Calculated properties

With DFT-r2SCAN, we obtain for I bound to a monovacancy in Mo in Im3̄m (I coordination: 14 Mo, incl. E_f(vacancy), I source: HI, H₂ released) (remark: not checked against measurements) a heat of solution without zero-point correction of 3.65 eV and a solution energy E_sol including zero-point energy of 3.67 eV.